{"formula": "ZnPdYLa", "sg": "#38", "xc": "GGA-PBEsol", "electron-phonon resistivity at 300 K [μΩ cm]": 81.6}
{"formula": "InSc2ZnN", "sg": "#123", "case": "same cell size and shape as MgSc2InN", "xc": "GGA-PBEsol", "electron-phonon resistivity at 300 K [μΩ cm]": 45.8}